First-principles data

orthorhombic TiW2Al6 intermetallic (#21), P = 3 GPa
functional: PET-OMAD-S (machine-learned potential)
V/N: 15.1 Å³ per atom

tetragonal Y4Ag3In intermetallic (#123)
functional: PET-MAD-S 1.6 (machine-learned potential)
V/N: 24.6 Å³ per atom

triclinic C18H16N2O4 (#2), (100)-plane biaxial strain: -3%
functional: r²SCAN+D3(BJ)
remark: doubtful
harmonic mean of the directional hole effective masses: 4.265 m_0

cubic Nb7Ru intermetallic (#229), +1.5% [001] uniaxial strain
functional: mBEEF
density of states N(E) averaged over approximately E_F ± 0.2 eV: 1.065 states/eV per atom

Cu4ZnHgGe2S2Se6 (Cm), +1.5% biaxial strain in the (001) plane
functional: GAM
V/N: 24.3 Å³ per atom

Ni5GaAs (P4/mmm)
functional: r²SCAN
mass density: 8.732 g/cm^3
average distance from each atom to its closest neighbor: 2.371 angstrom
a-axis length: 3.628 angstrom
lattice constant c: 6.330 angstrom
average distance from the Ga site to its 12 nearest neighbors: 2.520 angstrom

orthorhombic barium lutetium silver sulfide BaLuAgS3 (#63), (001)-plane biaxial strain: +0.5%
functional: r²SCAN
effective mass of electrons: 0.64 m_0

cubic TiCoCuNi intermetallic (#216), fixed TiCoCuAl cell
functional: revTPSS
density of states N(E) averaged over approximately E_F ± 0.2 eV: 1.093 states/eV per atom
average Fermi velocity: 2.488 10⁵ m/s
near-E_F spin polarization: -15.41 %
highest spin moment of any atom: 1.301 μB

monoclinic AuNaCaGeS4 (#5), (010)-plane biaxial strain: -3%
functional: sX-LDA
calculated VBM–CBM gap: 2.34 eV

triclinic barium strontium magnesium telluride BaSr2MgTe4 (#2)
functional: HSE06
calculated VBM–CBM gap: 2.11 eV

monoclinic BeCd5S3Te3 (#8), (001)-plane biaxial strain: -3.6%
functional: LAK
effective mass of electrons: 0.17 m_0

monoclinic Sn2HfS2Se4 (#8), +0.8% [010] uniaxial strain
functional: HSE06+D3
calculated VBM–CBM gap: 1.26 eV

cubic cesium indium bismuth bromide Cs2InBiBr6 (#225), (001)-plane biaxial strain: -1%
functional: r²SCAN
harmonic mean of the directional hole effective masses: 0.065 m_0
E_strain: 1.325 meV/atom
average in-plane stress (tensile positive): -0.476 GPa

trigonal iron germanide Fe5Ge (#164)
functional: mBEEF
net magnetic moment μ: 2.00 μB/atom

orthorhombic SrZrSe3 (strontium zirconium selenide) (#62), -1% [001] uniaxial strain
functional: r²SCAN
effective mass of electrons: 0.53 m_0

tetragonal AgIn6Sn intermetallic (#123)
functional: HSE06
density of states N(E) averaged over approximately E_F ± 0.2 eV: 0.396 states/eV per atom

Na2TlAsO4 (I-42m)
functional: LAK
harmonic mean of the directional hole effective masses: 1.212 m_0

tetragonal NbPt5Cu2 intermetallic (#139)
functional: WC
remark: doubtful: the average over energy may be far from the value at the Fermi level itself, and can even change the other way
density of states N(E) averaged over approximately E_F ± 0.2 eV: 0.463 states/eV per atom

WTiSiC3 (P3m1)
functional: MS-PBEl
density of states N(E) averaged over approximately E_F ± 0.2 eV: 0.370 states/eV per atom

tetragonal FePd6Cu intermetallic (#123)
functional: PET-OMat-S (machine-learned potential)
C44: 84.25 GPa
VRH Poisson's ratio: 0.336
longitudinal sound speed in the polycrystalline material: 4.491 km s⁻¹
shear sound speed (polycrystalline): 2.233 km s⁻¹
θ_D from elastic constants: 305.4 K

tetragonal copper molybdenum selenide Cu2MoSe4 (#121)
functional: r²SCAN
calculated min. direct gap: 1.242 eV

NaPuCO5 (P63/mmc), +1.2% biaxial strain in the (11-20) plane
functional: HSE06
highest spin moment of any atom: 2.431 μB

tetragonal UPSe (#129)
functional: PBEsol+SOC
calculated VBM–CBM gap: 0.00 eV

trigonal magnesium cadmium zinc oxide Mg2CdZnO4 (#156)
functional: vdW-DF-cx
V/N: 13.3 Å³ per atom

RbAg3I6 (Cmmm)
functional: PET-MAD-S 1.6 (machine-learned potential)
remark: without LO-TO splitting
top zone-centre optical mode: 152 cm^-1

HfZrAg8 (C2/m), +3.6% uniaxial strain along [100], other dimensions held
functional: EV93
density of states N(E) averaged over approximately E_F ± 0.2 eV: 0.468 states/eV per atom

trigonal indium gallium phosphide InGa3P4 (#156), (10-10)-plane biaxial strain: -1%
functional: HSEsol
calculated VBM–CBM gap: 1.56 eV

monoclinic Sr2SiCN4 (#12), -2.4% (001) biaxial strain, out-of-plane dimension fixed
functional: PBEsol
harmonic mean of the directional hole effective masses: 1.100 m_0
E_strain: 10.58 meV/atom
average in-plane stress (tensile positive): -4.001 GPa

tetragonal lanthanum palladium tin silicide La2Pd4Sn3Si (#115)
functional: HISS
density of states N(E) averaged over approximately E_F ± 0.2 eV: 0.397 states/eV per atom

cubic H8N2ClF (#216), P = 7.5 GPa
functional: HSE06
V/N: 6.8 Å³ per atom

hexagonal Ni7Ag2 intermetallic (#189)
functional: EAM (force field)
min. optical phonon freq. at Γ (imag. as negative): -25.42 cm^-1

triclinic C12H16Cl2AuN4O2 (#2)
functional: r²SCAN+D3(BJ)
a-axis length: 3.795 angstrom
b-axis length: 7.922 angstrom
lattice constant c: 12.42 angstrom
mass density: 2.322 g/cm^3
average distance from each atom to its closest neighbor: 1.243 angstrom
minimum distance from Cl to its nearest neighbors: 2.520 angstrom